Simulation summary

We ran GGA-PBE on SiCu3 (Pm-3m, #221) (remark: doubtful) and found that its average Fermi velocity is 9.676 10⁵ m/s.